Computed values

According to rev-vdW-DF2, the band of the antisymmetric N-C stretch of CH3 bonded to N (mixed with the rock of CH3 bonded to N; one mode per cell) at the reacting site after the step Si-H* + Mo(NtBu)2(NMe2)2 → Si-Mo(NtBu)2(NMe2)* + HNMe2 on H/Si(100)-(2×1) at 1 ML coverage (one H on each dimerized Si) (supercell cross-section 1.2 nm²) (remark: not checked against measurements; the product may have lower forms) has an infrared intensity (per cell, field normal to the surface) of 0.0 km/mol.
According to rev-vdW-DF2, an ordered monolayer of the aminosilane C15H36N2Si (O-H* + R-SiMe2(NMe2) → O-SiMe2R* + HNMe2, R = 11-aminoundecyl) on 4H-SiC(0001) slab whose top Si atoms each carry one OH (1-molecule cell, 2.44 molecules/nm²) (remark: this kind of calculation missed its lab check; on the hexagonally stacked one of this polytype's two terraces; such changes were mostly too negative; the uncoated slab has two close forms, which differ in work function) has a change in work function on coating (the step in the vacuum level, with no band bending) of 0.59 eV.
At the r2SCAN+rVV10//rev-vdW-DF2 level, the reaction HCOOH* → HCO* + OH* on Rh(111) precovered with 1.9 (MeCp) per nm² (cell cross-section 1.57 nm^2) (remark: the same calculation in rev-vdW-DF2 missed its lab check on clean surfaces' barriers; the slab's lower magnetic state isn't used; the clean surface's cell may differ in width) shows an energy of the transition state less that on the clean surface, both relative to the gas of -0.03 eV.
According to HSE06-D3//r2SCAN+rVV10, Hf(NMe2)4 adsorbed on bare Ge(111), with adatoms and rest atoms (2×2) (intact molecule, surface coverage 0.60 nm^-2) (remark: the same calculation in r2SCAN+rVV10 missed its lab check) has an adsorption energy (negative if bound) of -1.58 eV.